Computed values

An O atom (bonded to 2 Ga and 1 Zn; 3.80 Å from the defect) at an O vacancy holding two H (charge +2; as one H on metal and a hydroxyl; the missing O was bonded to 2 In and 2 Zn; nearest metals In at 1.9 Å, In at 2.1 Å, Zn at 2.4 Å, Zn at 3.1 Å and Ga at 3.6 Å) in InGaZnO4 in a low-density amorphous state at 5.53 g/cm³ was studied in LAK on r2SCAN geometries (remark: such values missed their lab check; a learned potential made the glass), where its ¹⁷O quadrupolar coupling constant C_Q equals 4.83 MHz.
Within LAK on r2SCAN geometries, an O atom (bonded to 3 In and 1 Zn at 1.99 to 2.27 Å) in amorphous In-Zn oxide (In:Zn = 5:1) (defect-free, quenched sample 2) (remark: such values missed their lab check; a learned potential made the glass) is found to have a ¹⁷O quadrupolar coupling constant C_Q of 2.17 MHz.
Within LAK on r2SCAN geometries, an O atom (bonded to 3 Ga; 3.12 Å from the defect) at interstitial H (charge -1; as a hydroxyl; nearest metals Ga at 2.4 Å, Zn at 2.7 Å, Ga at 2.9 Å, In at 3.1 Å and In at 3.2 Å) in amorphous In-Ga-Zn-O (In:Ga:Zn = 1:3:2) (remark: such values missed their lab check; a learned potential made the glass; metals trap two of the electrons, and in HSE06 such forms are almost never as stable as charge +1; includes a lasting rearrangement of the glass) is found to have a ¹⁷O quadrupolar coupling constant C_Q of 5.89 MHz.
Within LAK on r2SCAN geometries, an O atom (bonded to 1 In and 2 Zn; 3.69 Å from the defect) at an O vacancy holding one H (charge -1; as H on metal; the missing O was bonded to 3 In; nearest metals In at 1.7 Å, In at 2.1 Å, In at 2.3 Å, Ga at 3.0 Å and Zn at 3.1 Å) in amorphous In-Ga-Zn-O (In:Ga:Zn = 4:2:3) (remark: such values missed their lab check; a learned potential made the glass; it may ionize in a larger cell; metals trap two of the electrons, and in HSE06 such forms are almost never as stable as charge +1) is found to have a ¹⁷O quadrupolar coupling constant C_Q of 4.35 MHz.